Computed values

compound  space group  system  theory  remark  result
NbZrHf2O8  #111  -  GGA-PBEsol  -  E_form -3.31 eV per atom
VZr3O  #63  spins ferromagnetic  r2SCAN meta-GGA  -  E_form -1.17 eV per atom
CuGdMg2  #139  -  GGA-PBEsol  -  electronic density of states near the Fermi level (within about 0.4 eV) 0.913 states/eV per atom; isotropic shear modulus μ (Hill approximation) 16.80 GPa; E_Hill 45.46 GPa; maximum zone-centre phonon frequency ω_max of the modelled cell 255.3 cm-1; highest spin moment of any atom 7.150 μ_B; Voigt-Reuss-Hill Poisson ratio ν_VRH 0.353
Li2YbGdF8  I-4  -  GGA-PBEsol  4f moments left out  magnetic moment per atom 0.58 μ_B/atom